Computed values

Ta5N6 in P63/mcm, Ag migration by the interstitial mechanism / RPBE on r2SCAN geometries (remark: not checked against measurements; a lower path may be missing; may be a little too low, as the path may rely on the cell's periodic images) / migration barrier within the (001) plane 3.57 eV / upper bound on the barrier to 3D long-range migration, Em 6.08 eV / transition-state solution energy of Ag, highest saddle, vs. elemental bulk Ag 8.32 eV
hexagonal NV in #187, vacancy-assisted iron migration, substituting for N, as a complex with a vacant N site / PBEsol on r2SCAN geometries (remark: not checked against measurements; an upper bound; activation energies built on it missed their lab check) / migration barrier within the (001) plane 3.39 eV / upper bound on the barrier to 3D long-range migration, Em 4.56 eV / highest saddle-point energy for solute jumps, relative to the most stable solute–vacancy pair 2.98 eV
ZrB2 in P6/mmm, Be migration by the vacancy mechanism, on Zr's site, paired with a vacancy of Zr / PBEsol on r2SCAN geometries (remark: not checked against measurements; an upper bound; activation energies built on it missed their lab check) / migration barrier within the (001) plane 4.47 eV / highest saddle-point energy for solute jumps, relative to the most stable solute–vacancy pair 0.44 eV
tetragonal N2TaTi in #141, vacancy-assisted rhodium migration, ordered compound, not a random alloy, X_N–V_N pair (X = migrating atom) / optB86b-vdW on r2SCAN geometries (remark: not checked against measurements; activation energies built on it missed their lab check) / Em (3D) 2.67 eV / highest saddle-point energy for solute jumps, relative to the most stable solute–vacancy pair 1.24 eV
diffusion of the pair of substitutional P and a vacancy on Cu sites in bulk θ-CuAl2 / DFT (PBEsol) (remark: not checked against measurements; a path might leave an antisite behind) / Em 1.06 eV
hexagonal Pd2Si in #189, diffusion of interstitial platinum / RPBE on r2SCAN geometries (remark: not checked against measurements; the whole cell distorts, so it may depend on the cell's size) / Em (3D) 1.45 eV / transition-state solution energy of Pt, highest saddle, vs. elemental bulk Pt 1.56 eV / migration barrier for purely interstitial diffusion, without occupying a host lattice site 2.06 eV
hexagonal Re in #194, vacancy-assisted iridium migration, substituting for Re, as a complex with a vacant Re site / optB86b-vdW on r2SCAN geometries (remark: not checked against measurements) / Em (3D) 2.35 eV / highest saddle-point energy for solute jumps, relative to the most stable solute–vacancy pair 2.35 eV / solute–vacancy binding energy (positive = attractive) 0.05 eV
diffusion of the pair of substitutional Ti and a vacancy on Si sites along the coincidence interface of tetragonal MoSi2(110) with Ti-terminated TiN(111), 4:9 surface unit cells, twist angle 0.1°, in-plane strain in TiN of 0.9% and 0.6% / r2SCAN meta-GGA (remark: this method missed its lab check; an idealized interface) / Em along [-111] 2.21 eV / migration energy in the plane, orthogonal to [-111] 2.21 eV / minimum migration barrier over directions, relative to the bulk value 1.10 eV / migration barrier in the easiest direction minus the bulk's, plus the segregation energy 0.25 eV
trigonal NTa2 in #162, vacancy-assisted zirconium migration, substituting for Ta, as a complex with a vacant Ta site / RPBE on r2SCAN geometries (remark: not checked against measurements; activation energies built on it missed their lab check) / migration barrier within the (001) plane 3.47 eV / upper bound on the barrier to 3D long-range migration, Em 4.18 eV / highest saddle-point energy for solute jumps, relative to the most stable solute–vacancy pair 2.98 eV
cubic NiSi2 in #225, diffusion of interstitial vanadium / optB86b-vdW on r2SCAN geometries (remark: not checked against measurements; a lower path may be missing) / Em (3D) 5.24 eV / transition-state solution energy of V, highest saddle, vs. elemental bulk V 4.70 eV
alpha-quartz GeO2, diffusion of interstitial aluminum, path: the lowest for long-range travel, charge +1 / DFT (PBEsol) (remark: not checked against measurements) / migration energy 2.22 eV / migration volume ΔVm = ∂Em/∂P -30.0 Å3 / dE_m/dε for in-plane biaxial strain, (001) plane (ε > 0 in tension) 103 meV/% / minimum strain derivative of the migration barrier over orientations, uniaxial stress along [100] (tensile strain positive) 3 meV/% / max. dE_m/dε over orientations (uniaxial stress ∥ [100], tensile ε > 0) 75 meV/%
tetragonal N5Ta4 in #87, diffusion of interstitial beryllium / r2SCAN meta-GGA (remark: not checked against measurements; a lower path may be missing) / Em along [001] 4.58 eV / upper bound on the barrier to 3D long-range migration, Em 4.65 eV / transition-state solution energy of Be, highest saddle, vs. elemental bulk Be 5.41 eV